[DFT-PBE] Ta2N3 (space group P-4m2): formation energy = -1.03 eV/atom
[r²SCAN+rVV10] lead(II) selenide (PbSe) (space group P4/m, tetragonal): formation energy = -0.58 eV/atom; vs measured: PbSe (Fm-3m): formation enthalpy -102.9 kJ/mol, or -0.5332 eV/atom (298 K)